{"formula": "a shorted capacitor of polar (Pca21) Hf0.5Zr0.5O2 (001) between O-ended RuO2(100) electrodes", "case": "8 cation planes thick, ordered alloy, rutile RuO2 strained to fit the film, abrupt single-domain model, polarization counted from cubic fluorite, with 1/2 O removed and 1/2 F added for each outermost cation at its top interface, polarized toward the top interface", "xc": "PBEsol on r2SCAN+rVV10 geometries", "remark": "not checked against measurements; an electrode reconstructed; an energy is sensitive to spin; the reference film became distorted at an interface; includes any change in the interface's reconstruction", "energy change from the stoichiometric interface (relative to O2 and F2 at 0 K, uncorrected) [eV per O replaced]": -1.06}
{"formula": "a shorted capacitor of polar (Pca21) ZrO2 (001) between Mo(110) electrodes", "case": "8 cation planes thick, bcc Mo strained to fit the film, abrupt single-domain model, polarization counted from cubic fluorite, with 1/2 O removed and 1/2 F added for each outermost cation at its top interface, polarized toward the top interface", "xc": "RPBE on r2SCAN+rVV10 geometries", "remark": "not checked against measurements; includes any change in the interface's reconstruction", "energy change from the stoichiometric interface (relative to O2 and F2 at 0 K, uncorrected) [eV per O replaced]": 0.07}
{"formula": "TiN/o-HfO2/TiN stack in short circuit ((001)-oriented Pca2_1 film, Ti-terminated (111) electrodes)", "case": "8 cation planes thick, rock-salt TiN strained to fit the film, abrupt single-domain model, polarization counted from cubic fluorite, with 1/2 O removed and 1/2 N added for each outermost cation at its top interface, polarized away from the top interface", "xc": "RPBE on r2SCAN+rVV10 geometries", "remark": "not checked against measurements; includes any change in the interface's reconstruction", "energy change from the stoichiometric interface (relative to O2 and N2 at 0 K, uncorrected) [eV per O replaced]": 1.84}